compound & space group & functional & remark & ω_max(Γ) [cm⁻¹] \\
\hline
AlSr2SbS5 & Cmc21, no. 36 & r²SCAN & has imaginary modes; without LO-TO splitting & 490 \\
Zn4Pt4La3 & Immm, no. 71 & r²SCAN & without LO-TO splitting & 191 \\
Sr9Cu2Zn4O14 & C2/m & r²SCAN & without LO-TO splitting & 659 \\
YPSe3S & P-1 & r2SCAN+rVV10 & without LO-TO splitting & 520 \\